Computed values

Formula	Space group	Functional	Result
monoclinic LiGdHfO4	P2/c	r2SCAN	calculated density 7.83 g/cm3; energy relative to the most stable decomposition products 71 meV atom⁻¹; E_coh 6.71 eV/atom
trigonal BiMnV2Te2	P-3m1	r²SCAN+rVV10	site magnetic moment (max.) 4.22 μ_B; saturation magnetisation μ_0M_s 0.34 T; spin polarization ratio at the Fermi energy (absolute value) 78 %; energy by which FM order is favored over the best competing order -83.8 meV per magnetic atom
Eu3Cu2Se4	Pnnm	r2SCAN	net magnetization 2.33 μB per atom
monoclinic Ag2PtMoTe6	P21/m	r²SCAN+rVV10	calculated density 8.02 g/cm3; energy relative to the most stable decomposition products 131 meV atom⁻¹; E_coh 3.46 eV/atom; DOS(E_F) 0.46 per eV per atom
orthorhombic SrSc2O2	Pmmn	r2SCAN	site magnetic moment (max.) 0.08 μ_B; saturation magnetisation μ_0M_s 0.00 T; spin polarization ratio at the Fermi energy (absolute value) 0.00 %
Fe5Be6Zn2	R-3m	PBEsol	calculated density 6.27 g/cm3; energy relative to the most stable decomposition products 88 meV atom⁻¹; DOS(E_F) 0.54 per eV per atom
cubic NaFe5O8	P4332	r²SCAN+U	site magnetic moment (max.) 3.92 μ_B; saturation magnetisation μ_0M_s 0.39 T; energy by which FM order is favored over the best competing order -263 meV per magnetic atom
HfRu2Te6	Pmn21	r²SCAN+rVV10	net magnetization 0.00 μB per atom